First-principles data

formula & case & functional & remark & result \\
\hline
amorphous form of InGaZnO4 & Ga atom (bonded to 5 O at 1.88 to 1.97 Å), undefected host, quenched structure no. 7 & LAK on r2SCAN geometries & such values missed their lab check; a learned potential made the glass & C_Q(⁷¹Ga) 15.3 MHz \\
amorphous form of Ga2O3 & Ga atom (bonded to 4 O; 3.40 Å from the defect) at interstitial H (charge -1; as a hydroxyl; nearest metals Ga at 2.4 Å, Ga at 2.5 Å, Ga at 2.5 Å, Ga at 2.6 Å and Ga at 2.9 Å) & r2SCAN & such values missed their lab check; a learned potential made the glass; metals trap two of the electrons, and in HSE06 such forms are almost never as stable as charge +1 & C_Q(⁷¹Ga) -19.5 MHz; quadrupole asymmetry parameter η 0.31 \\
amorphous In-Ga-Zn oxide (In:Ga:Zn = 1:3:6) & Ga atom (bonded to 5 O; 3.89 Å from the defect) at interstitial H (charge -1; as H on metal; nearest metals Ga at 1.6 Å, Zn at 1.9 Å, Ga at 2.5 Å, Zn at 3.2 Å and Zn at 3.5 Å) & HSE06 on r2SCAN geometries & such values missed their lab check; a learned potential made the glass; usually not the lowest form at this charge & C_Q(⁷¹Ga) -18.7 MHz \\
a-Ga-Zn-O (cation ratio Ga:Zn = 5:1) & Ga atom (bonded to 5 O at 1.89 to 2.09 Å), undefected host, quenched structure no. 2 & r2SCAN & such values missed their lab check; a learned potential made the glass & C_Q(⁷¹Ga) -18.7 MHz; quadrupole asymmetry parameter η 0.32 \\
amorphous In-Ga oxide (In:Ga = 1:1) & Ga atom (bonded to 5 O at 1.88 to 2.13 Å), defect-free, quenched sample 1 & r2SCAN with semicore states & such values missed their lab check; a learned potential made the glass & C_Q(⁷¹Ga) 13.9 MHz \\
a-Ga-Zn-O (cation ratio Ga:Zn = 2:1) & Ga atom (bonded to 5 O at 1.86 to 2.01 Å), undefected host, quenched structure no. 1 & HSE06 on r2SCAN geometries & such values missed their lab check; a learned potential made the glass; the sign means little, as η is near 1 & C_Q(⁷¹Ga) -14.4 MHz \\
a-In-Ga-O (cation ratio In:Ga = 1:5) & Ga atom (bonded to 4 O; 2.28 Å from the defect) at an O vacancy (charge +2; the missing O was bonded to 3 Ga; nearest metals Ga at 2.0 Å, Ga at 2.2 Å, Ga at 2.3 Å, Ga at 3.2 Å and Ga at 3.9 Å) & HSE06 on r2SCAN geometries & such values missed their lab check; a learned potential made the glass & C_Q(⁷¹Ga) -33.9 MHz \\
amorphous oxide with a metal composition of In:Ga:Zn = 1:3:2 & Ga atom (bonded to 4 O; to 5 O without the defect; 2.42 Å from the defect) at an O vacancy holding one H (charge -1; as H on metal; the missing O was bonded to 3 Ga and 1 Zn; nearest metals Ga at 2.0 Å, Ga at 2.2 Å, Ga at 2.4 Å, Zn at 2.4 Å and Ga at 3.0 Å) & r2SCAN & such values missed their lab check; a learned potential made the glass; it may ionize in a larger cell; metals trap two of the electrons, and in HSE06 such forms are almost never as stable as charge +1; includes a lasting rearrangement of the glass & C_Q(⁷¹Ga) -20.3 MHz; quadrupole asymmetry parameter η 0.63 \\
a-Ga-Zn-O (cation ratio Ga:Zn = 1:1) & Ga atom (neighbours O at 1.77, 1.80 and 1.81 Å; nearest metal Zn at 2.93 Å; 2.48 Å from the defect) at an O vacancy (charge +2; the missing O was bonded to 1 Ga and 3 Zn; nearest metals Ga at 2.5 Å, Zn at 2.6 Å, Zn at 2.7 Å, Zn at 2.8 Å and Ga at 3.6 Å) & LAK on r2SCAN geometries & such values missed their lab check; a learned potential made the glass; includes a lasting rearrangement of the glass & C_Q(⁷¹Ga) 59.5 MHz; quadrupole asymmetry parameter η 0.19 \\
a-Ga-Zn-O (cation ratio Ga:Zn = 1:2) & Ga atom (neighbours O at 1.84, 1.87 and 1.93 Å; H at 1.55 Å; nearest metal Zn at 3.15 Å; 1.55 Å from the defect) at an O vacancy holding one H (charge -1; as H on metal; the missing O was bonded to 2 Ga and 2 Zn; nearest metals Ga at 1.8 Å, Zn at 2.6 Å, Zn at 2.8 Å, Zn at 3.3 Å and Zn at 3.4 Å) & r2SCAN & such values missed their lab check; a learned potential made the glass; metals trap two of the electrons, and in HSE06 such forms are almost never as stable as charge +1; includes a lasting rearrangement of the glass & C_Q(⁷¹Ga) -28.2 MHz; quadrupole asymmetry parameter η 0.42 \\
amorphous In-Ga-Zn oxide (In:Ga:Zn = 2:1:1) & Ga atom (with a share of the trapped electrons; neighbours O at 1.85, 1.94 and 2.01 Å; nearest metal Ga at 2.64 Å; 1.59 Å from the defect) at an O vacancy (charge 0; the missing O was bonded to 1 In and 2 Ga; nearest metals Ga at 1.6 Å, Ga at 1.6 Å, In at 2.1 Å, Zn at 3.2 Å and In at 3.2 Å) & r2SCAN & such values missed their lab check; a learned potential made the glass & C_Q(⁷¹Ga) -19.7 MHz; quadrupole asymmetry parameter η 0.81 \\
amorphous In-Ga-Zn oxide (In:Ga:Zn = 1:1:4) & Ga atom (bonded to 4 O at 1.79 to 1.90 Å), defect-free, quenched sample 4 & r2SCAN & such values missed their lab check; a learned potential made the glass; the sign means little, as η is near 1 & C_Q(⁷¹Ga) 14.3 MHz; quadrupole asymmetry parameter η 0.99 \\
amorphous oxide with a metal composition of In:Ga:Zn = 3:2:1 & Ga atom (bonded to 4 O; 3.28 Å from the defect) at an O vacancy holding two H (charge 0; as two H on metals; the missing O was bonded to 2 In and 1 Zn; nearest metals In at 2.0 Å, Zn at 2.3 Å, In at 2.4 Å, Ga at 2.8 Å and Ga at 3.4 Å) & HSE06 on r2SCAN geometries & such values missed their lab check; a learned potential made the glass; the sign means little, as η is near 1 & C_Q(⁷¹Ga) 10.9 MHz \\
amorphous In-Ga-Zn oxide (In:Ga:Zn = 2:2:1) & Ga atom (bonded to 5 O at 1.84 to 2.13 Å), defect-free, quenched sample 5 & LAK on r2SCAN geometries & such values missed their lab check; a learned potential made the glass & C_Q(⁷¹Ga) 8.3 MHz \\
amorphous oxide with a metal composition of In:Ga:Zn = 1:2:1 & Ga atom (bonded to 5 O; 3.82 Å from the defect) at an O vacancy holding two H (charge 0; as two H on metals; the missing O was bonded to 1 In, 2 Ga and 1 Zn; nearest metals Ga at 1.8 Å, Ga at 2.1 Å, In at 2.1 Å, Zn at 2.6 Å and Zn at 3.6 Å) & LAK on r2SCAN geometries & such values missed their lab check; a learned potential made the glass & C_Q(⁷¹Ga) 26.5 MHz \\